Calculated properties

formula & space group & theory & remark & ΔE$_{f}$ [eV atom⁻¹] \\
\hline
Co4 Mo1 Ti5 & P4/mmm & r2SCAN & - & -0.25 \\
F6 Mo1 Sr1 & C2/m & BLYP & doubtful: it includes the strain energy of another functional's geometry & -3.17 \\
Ge4 S1 Se1 Sn4 Te6 & P$\bar{1}$ & LAK & doubtful: it includes the strain energy of another functional's geometry & -0.03 \\
Bi3 Sb2 Sc1 Te9 & P3m1 & r2SCAN & doubtful: it includes the strain energy of another functional's geometry & -0.40 \\
Ag1 Au1 Co1 Pt1 Sn4 & Cm & HSE06 & doubtful: it includes the strain energy of another functional's geometry & -0.13 \\
Ca3Hg2AsP3 & Cm & PBEsol & - & -0.73 \\
BaCaHg2As2 & P-3m1 & HSE06 & doubtful: it includes the strain energy of another functional's geometry & -0.67 \\
Br1 Cl3 Ta1 & C2/m & SCAN & doubtful: it includes the strain energy of another functional's geometry & -1.43 \\